Calculated properties

* RbTlHg2Br6 in C2/c, No. 15: r2SCAN+rVV10 EFG Vzz (Hg) 36.6 ×10²¹ V/m², electric field gradient asymmetry η at the mercury nucleus 0.64, size of the Hg NMR quadrupolar coupling CQ 343 MHz, highest NQR transition frequency for Hg 183 MHz
* Pt2MnGa in P4/mmm, No. 123: r2SCAN meta-GGA EFG Vzz (Pt) -16.3 ×10²¹ V/m², electric field gradient asymmetry η at the platinum nucleus 0.61
* V2Rh6Pt in C2/m, No. 12: r2SCAN meta-GGA EFG Vzz (Pt) -9.77 ×10²¹ V/m², electric field gradient asymmetry η at the platinum nucleus 0.03
* MgCo2IrC in P4/mmm, No. 123: r2SCAN meta-GGA EFG Vzz (Ir) -22.3 ×10²¹ V/m², electric field gradient asymmetry η at the iridium nucleus 0.00, size of the Ir NMR quadrupolar coupling CQ 439 MHz, highest NQR transition frequency for Ir 220 MHz
* NiIr in P4/mmm, No. 123: r2SCAN meta-GGA EFG Vzz (Ir) 7.06 ×10²¹ V/m², electric field gradient asymmetry η at the iridium nucleus 0.00
* Zr4PtC2 in Cmcm: r2SCAN meta-GGA EFG Vzz (Pt) -35.8 ×10²¹ V/m², electric field gradient asymmetry η at the platinum nucleus 0.80, electric field gradient asymmetry η at the carbon nucleus 0.24
* AuIr(SO4)2 in C2/m, No. 12: r2SCAN meta-GGA EFG Vzz (Au) -20.9 ×10²¹ V/m², electric field gradient asymmetry η at the gold nucleus 0.35, size of the Au NMR quadrupolar coupling CQ 276 MHz, highest NQR transition frequency for Au 141 MHz, EFG Vzz (Ir) 6.48 ×10²¹ V/m², electric field gradient asymmetry η at the iridium nucleus 0.10
* Sc3PtGa2Al3 in P-62m, No. 189: r2SCAN meta-GGA EFG Vzz (Pt) -5.52 ×10²¹ V/m², electric field gradient asymmetry η at the platinum nucleus 0.00
* Ca8Ir2Pt in Cm, No. 8: r2SCAN meta-GGA EFG Vzz (Ir) -11.3 ×10²¹ V/m², electric field gradient asymmetry η at the iridium nucleus 0.18, size of the Ir NMR quadrupolar coupling CQ 224 MHz, highest NQR transition frequency for Ir 112 MHz, EFG Vzz (Pt) -8.58 ×10²¹ V/m², electric field gradient asymmetry η at the platinum nucleus 0.92
* MgRhIr2B in P4/mmm, No. 123: r2SCAN meta-GGA EFG Vzz (Rh) -2.24 ×10²¹ V/m²
* CoPt in Pmma, No. 51: r2SCAN meta-GGA EFG Vzz (Co) 0.23 ×10²¹ V/m², electric field gradient asymmetry η at the cobalt nucleus 0.57, size of the Co NMR quadrupolar coupling CQ 2.38 MHz, highest NQR transition frequency for Co 0.492 MHz, EFG Vzz (Pt) -4.12 ×10²¹ V/m², electric field gradient asymmetry η at the platinum nucleus 0.94
* Zr4AuC2S in P-6m2, No. 187: r2SCAN meta-GGA EFG Vzz (Au) -28.9 ×10²¹ V/m², electric field gradient asymmetry η at the gold nucleus 0.00, size of the Au NMR quadrupolar coupling CQ 382 MHz, highest NQR transition frequency for Au 191 MHz
* PdPtCuSn in I-4m2, No. 119: r2SCAN meta-GGA EFG Vzz (Pt) 10.3 ×10²¹ V/m², electric field gradient asymmetry η at the platinum nucleus 0.00
* CoAlOsO6 in P-31c, No. 163: r2SCAN+U EFG Vzz (Al) 0.12 ×10²¹ V/m²
* RbHgPaCl6 in P-31c, No. 163: r2SCAN+rVV10 EFG Vzz (Hg) 2.36 ×10²¹ V/m², electric field gradient asymmetry η at the mercury nucleus 0.00
* Ni4AuGa in C2/m: r2SCAN meta-GGA EFG Vzz (Au) 9.89 ×10²¹ V/m², electric field gradient asymmetry η at the gold nucleus 0.02, size of the Au NMR quadrupolar coupling CQ 131 MHz, highest NQR transition frequency for Au 65.4 MHz